Formula & Space group & System & Method & Adsorption energy of COOH calculated with the RPBE functional [eV] & Adsorption energy of HCOO calculated with the RPBE functional [eV] & DFT-RPBE adsorption energy of COOH relative to that of HCOO [eV] \\
\hline
Ni$_{34}$Zn$_{12}$N$_{11}$ & Amm2, No. 38 & (001) face & RPBE & -0.42 & -0.13 & -0.29 \\